DFT-r2SCAN gives a sheet of ZrS2 (under +1% of biaxial strain in its plane) an electron affinity of 5.2 eV.
DFT-PBEsol gives the (110) face of CsCl-type TlI (space group Pm$\bar{3}$m) (14.9 Å slab) an electron affinity of 3.9 eV. As measured, TlI (Cmcm) has an electron affinity of 3 eV.